| compound | space group | method | remark | fall of the electrons' velocity between the field of its maximum and twice that field at 600 K [%] | maximum drift velocity of electrons at 600 K [10⁷ cm/s] | field at which electrons reach 90% of their maximum velocity at 600 K [kV/cm] | electron mobility along the field by Monte Carlo at 600 K [cm²/(V s)] | mean energy of electrons at 100 kV/cm and 600 K [eV] | mean velocity of electrons over their first 50 nm at 100 kV/cm and 600 K [10⁷ cm/s] |
|---|---|---|---|---|---|---|---|---|---|
| rhombohedral ordered Hg0.5Zn0.5O | R-3m | ensemble Monte Carlo (on r2SCAN's valleys corrected by HSE06) | with imaginary phonons left out | 17 | 1.013 | 130 | 85 | 0.122 | 0.73 |